DFT results

1. Mg5CdO6 (space group P-6m2), on the lattice of Mg5ZnO6: TASK median of the energy distribution of optical transitions 13.18 eV
2. Al2 Cu1 Na1 O4 (space group R-3m), 2 + 2 superlattice: HSE06 median of the energy distribution of optical transitions 13.32 eV
3. CsRbMgSe2 (space group I-4m2): r²SCAN median of the energy distribution of optical transitions 5.167 eV
4. NaAgF2 (space group P63/mmc): TASK median of the energy distribution of optical transitions 12.27 eV
5. NaGaO2 (space group R-3m): r²SCAN median of the energy distribution of optical transitions 8.302 eV
6. K2Cs2SSe (space group P4mm): HSE06+BSE median of the energy distribution of optical transitions 4.346 eV
7. Cl1 Na2 O1 Rb1 (space group P4/mbm): r²SCAN median of the energy distribution of optical transitions 8.655 eV
8. Ca1 S3 Sn2 (space group I4/mmm): r2SCANh median of the energy distribution of optical transitions 2.854 eV
9. Mg2 Sb2 Sr1 (space group I4/mmm): MN15-L median of the energy distribution of optical transitions 3.210 eV
10. Cu2 O6 Rb1 Sc3 (space group C2/m): r²SCAN median of the energy distribution of optical transitions 7.016 eV
11. Li1 P1 Sr1 (space group P63/mmc): HSE06+BSE median of the energy distribution of optical transitions 3.742 eV